Computed values

Compound, System, Functional, Remark, Initial-state O 1s binding energy relative to the average for oxygen in the defect-free film [eV], "Initial-state contribution to the O 1s binding energy shift, referenced to the same atom with no defect present [eV]"
am-InGaZnO₄, "O atom (bonded to 1 In, 1 Ga and 1 Zn; 3.82 Å from the defect) at interstitial H (charge -1; as H on metal; nearest metals Ga at 1.6 Å, Ga at 2.1 Å, Zn at 3.3 Å, In at 3.3 Å and Ga at 3.3 Å)", r²SCAN, "not checked against measurements; a learned potential made the glass; usually not the lowest form at this charge; without the cell's charged background, about 0.2 eV higher per unit of positive charge; with the core hole its sign may differ", -0.61, -0.32